DFT results

r2SCAN run on GaN, In–F defect pair (In_{Ga}–F_{i}), charge -1, atom: F with 5 Ga at 2.00 to 2.59 Å, 6 N at 2.32 to 2.46 Å and 1 In at 2.48 Å, part of the defect finished: QTAIM atomic charge of F in the ground state = -0.85 e
r²SCAN on r²SCAN+rVV10 geometries run on amorphous Al2O3 bearing 7.2 OH groups per square nanometer, F atom (in F5W; bonded to W) of the adsorbed product of the step O-H* + WF6 → O-WF5* + HF, areal coverage of 0.90 per square nanometer (remark: one small patch, and a learned potential made the glass; the surface is metastable, as it has a lower form; the product may have lower forms) finished: Q_Bader of F (ground state) = -0.61 e
r²SCAN on r²SCAN+rVV10 geometries run on TiO2(101) (anatase, clean surface), F atom (in F3Si; bonded to Si; one of 2 alike) of reacted SiF4 (split into F3Si (on O and Ti) and F (on Ti)), areal coverage of 0.86 per square nanometer (remark: other products may be lower) finished: Q_Bader of F (ground state) = -0.82 e, Bader charge on core-ionised F, counting the hole's positive charge = 0.02 e, ΔN_Bader of the adsorbate (core-hole state minus ground state, overestimates charge transfer) = 0.16, full span of initial-state F 1s XPS shifts within the set of like atoms (highest − lowest) = 0.05 eV
r²SCAN on r²SCAN+rVV10 geometries run on pristine monoclinic HfO2(-111), F atom (bonded to C, and to Hf of the surface) of intact adsorbed CHF3, areal coverage of 0.76 per square nanometer finished: Q_Bader of F (ground state) = -0.68 e, Bader charge on core-ionised F, counting the hole's positive charge = 0.04 e, ΔN_Bader of the adsorbate (core-hole state minus ground state, overestimates charge transfer) = 0.10
r²SCAN on r²SCAN+rVV10 geometries run on pristine TiN (100) facet, F atom (in FS; bonded to S) of reacted SF4 (split into FS (on Ti) and 3 × F (on Ti)), areal coverage of 0.86 per square nanometer (remark: other products may be lower) finished: Q_Bader of F (ground state) = -0.66 e, Bader charge on core-ionised F, counting the hole's positive charge = 0.00 e, ΔN_Bader of the adsorbate (core-hole state minus ground state, overestimates charge transfer) = 0.75
r²SCAN on r²SCAN+rVV10 geometries run on pristine InAs (110) facet, F atom (in F5W; bonded to W; F-W 1.90 Å; one of 4 alike) of the adsorbed product of the step WF6 → WF5* + F*, areal coverage of 0.64 per square nanometer (remark: the product may have lower forms; less sure, as electrons probably drifted into a level that the hole pulls down) finished: Bader charge on core-ionised F, counting the hole's positive charge = -0.01 e, ΔN_Bader of the adsorbate (core-hole state minus ground state, overestimates charge transfer) = 0.45
r²SCAN on r²SCAN+rVV10 geometries run on distorted cubic TaN(100) without adsorbates, F atom (in CF2; bonded to C; one of 2 alike) of reacted CF3 (split into CF2 (on Ta) and F (on Ta)), areal coverage of 0.65 per square nanometer (remark: the thin slab distorts; the surface is metastable, as it has a lower form; other products may be lower) finished: Q_Bader of F (ground state) = -0.69 e, Bader charge on core-ionised F, counting the hole's positive charge = 0.01 e, ΔN_Bader of the adsorbate (core-hole state minus ground state, overestimates charge transfer) = 0.60